Calculated properties

HSE06 run on h-BN (P63/mmc), vacancy–C complex (V_B–C_B), at the measured lattice, charge 0, spin 1, about Cs symmetry, nucleus: B with 3 N at 1.40 to 1.45 Å, 1.4 Å from the atom with the most spin (remark: not fully relaxed) finished: ¹¹B quadrupolar coupling constant CQ = 3.50 MHz, asymmetry parameter of the electric-field-gradient (EFG) tensor = 0.17, spin density integrated over the atom's Voronoi cell = 0.007 electrons, s-orbital spin population in the atom's PAW sphere = -0.001 electrons, integrated p spin density inside the atomic PAW sphere = -0.002 electrons